First-principles data

tetragonal ScIn2AlN4 (scandium indium aluminum nitride) in I-4, (100) surface, slab thickness = 9.6 Å
functional: r²SCAN+D3(BJ)
theoretical minimum direct band gap: 0.385 eV

ZrAuZn2 in F-43m, neutral Zn vacancy (next to 4 Zn and 4 Zr), 32-atom cell
functional: r2SCAN
electronic density of states near the Fermi level (within about 0.4 eV): 0.284 states/eV per atom

tetragonal intermetallic Ni2CuAl3 in P4/mmm, (110) surface, slab thickness = 4.1 Å
functional: HSE03
work function: 4.75 eV

trigonal Hf2CN4 in P-3m1
functional: HSE06
a-axis length: 3.521 Å
c-axis lattice parameter: 8.023 Å
mass per unit volume: 8.194 g/cm³
⟨d_NN⟩: 1.715 Å
minimum interatomic distance: 1.221 Å

Ti3Bi in C2, neutral Ti vacancy (11-fold site), 32-atom cell
functional: PBEsol
electronic density of states near the Fermi level (within about 0.4 eV): 1.159 states/eV per atom

tetragonal ordered Ta0.875Nb0.125 in I4/mmm, (100) surface, slab thickness = 11.6 Å
functional: r²SCAN+SOC
electronic density of states near the Fermi level (within about 0.2 eV): 1.308 states/eV per atom

monoclinic ordered Cd0.2Hg0.8S in Cm, (010) surface, slab thickness = 4.2 Å
functional: PET-MAD-S 1.6 (machine-learned potential)
specific surface energy: 0.24 J m-2

tetragonal intermetallic MnPd4 in I4/m
functional: r2SCAN
remark: not the ground state
electronic density of states near the Fermi level (within about 0.2 eV): 0.769 states/eV per atom
spin polarisation of the electronic states near the Fermi level: -33.41 %
maximum spin magnetic moment on a single atom: 4.331 Bohr magnetons

monoclinic ordered In0.25Al0.75N in Pm, V(N)^{0} defect (site 4 of 8), 32-atom supercell, referenced to the pure elements
functional: PBEsol
defect formation enthalpy ΔH_f: 3.37 eV

tetragonal Hf5Te4 (hafnium telluride) in I4/m, (101) surface, slab thickness = 10.5 Å
functional: SOGGA
electronic density of states near the Fermi level (within about 0.2 eV): 0.691 states/eV per atom

hexagonal HfZrAsP in P-6m2, Hf(Zr)^{0} defect, 32-site supercell
functional: r2SCAN
electronic density of states near the Fermi level (within about 0.4 eV): 0.276 states/eV per atom

Sb2AsS2 in C2/m, Zn substituting for S (3-fold site), 12.5% Zn
functional: GW (G0W0 from r²SCAN)
theoretical max. energy gap near E_F: 0.833 eV
theoretical electronic gap between occupied and empty levels: 0.833 eV

NbS2 (niobium sulfide), vanadium-on-Nb substitution in a sheet, 1 out of 12
functional: PBEsol
ΔE_sub: 0.57 eV

monoclinic intermetallic MnRh3Pt in P21/m
functional: PET-OMat-S (machine-learned potential)
remark: not the ground state
lowest ω_opt(Γ) (< 0 if imaginary): 115.3 cm^-1

monoclinic intermetallic TiIrAu in C2/m, (100) surface, slab thickness = 13.1 Å
functional: GAM
work function: 4.62 eV

orthorhombic InGa2Al4P7 (indium gallium aluminum phosphide) in Imm2, V(P)^{0} defect (site 3 of 7), 28-site supercell
functional: HSE06
theoretical max. energy gap near E_F: 1.117 eV
theoretical electronic gap between occupied and empty levels: 0.000 eV

YSc5InN7 in Cm, neutral Sc vacancy (site 4 of 5), 28-atom cell, from the pure elements
functional: HSE06
remark: doubtful: it includes the strain energy of another functional's geometry
defect formation enthalpy ΔH_f: 10.91 eV

monoclinic K2N2Cl in C2/m, (010) surface, slab thickness = 10.5 Å
functional: r2SCAN
⟨d_NN⟩: 2.177 Å
film thickness measured between the outermost atomic centers: 8.655 Å
minimum interatomic distance: 1.147 Å

orthorhombic intermetallic Mn6Rh5Pd in Cmmm
functional: MACE-MPA-0 (machine-learned potential)
lowest ω_opt(Γ) (< 0 if imaginary): 84.21 cm^-1

Be12Ti in I4/mmm
functional: SCAN
electronic density of states near the Fermi level (within about 0.4 eV): 0.195 states/eV per atom

tetragonal ordered Sn0.25Si0.75 in P-4m2, As(Sn) defect (site 2 of 2), 1 out of 6
functional: HSE06
ΔE_sub: 0.22 eV

tetragonal LaRhNiP2 (lanthanum rhodium nickel phosphide) in P4/nmm
functional: HISS
theoretical band gap E_g: 0.00 eV

YAG (Y3Al5O12) in Ia-3d, Hf substituting for Y, 1 in 12
functional: AM05
remark: doubtful: it includes the strain energy of another functional's geometry
ΔE_sub: 2.47 eV

monoclinic ScGaAl6N8 (scandium gallium aluminum nitride) in Pm, V(N)^{0} defect (site 2 of 8), 32-atom supercell, referenced to the pure elements
functional: SevenNet-l3i5+D3(BJ) (machine-learned potential)
defect formation enthalpy ΔH_f: 4.26 eV

monoclinic intermetallic Pd7Au3 in C2/m, (110) surface, slab thickness = 7.6 Å
functional: optB88-vdW
remark: doubtful: it includes the strain energy of another functional's geometry
specific surface energy: 1.80 J m-2

tetragonal Sc2Rh5CuB2 (scandium rhodium copper boride) in P4/mbm, C(B) defect, 1 out of 8
functional: r²SCAN+D3(BJ)-ATM
ΔE_sub: 1.76 eV

tetragonal intermetallic V2Pd3 in I4/mmm, Ni(Pd) defect (next to 4 Pd and 8 V), 1 out of 15
functional: HSEsol
electronic density of states near the Fermi level (within about 0.4 eV): 0.677 states/eV per atom

tetragonal PdZrSb2 (palladium zirconium antimonide) in P4/nmm
functional: PET-OMAD-S (machine-learned potential)
VRH shear modulus G: 37.32 GPa
Young's modulus E in the Hill approximation: 100.2 GPa
elastic constant C11: 144.7 GPa
elastic constant C12: 97.11 GPa
elastic constant C13: 85.03 GPa
elastic constant C33: 132.3 GPa

In6AlSb7 in Imm2, neutral Sb vacancy (site 1 of 4), 28-atom cell
functional: r2SCAN
theoretical electronic gap between occupied and empty levels: 0.000 eV

cubic intermetallic RhAuCu4 in F-43m, V(Au)^{0} defect, 24-site supercell
functional: HLE17
electronic density of states near the Fermi level (within about 0.4 eV): 0.359 states/eV per atom

tetragonal NbCrC2 (niobium chromium carbide) in P4/mmm
functional: PBEsol
electronic density of states near the Fermi level (within about 0.4 eV): 0.620 states/eV per atom
spin polarisation of the electronic states near the Fermi level: 37.18 %
maximum spin magnetic moment on a single atom: 1.784 Bohr magnetons

monoclinic Ca2AlGeP in P21/m
functional: vdW-DF3-opt1
formation energy: -0.84 eV atom⁻¹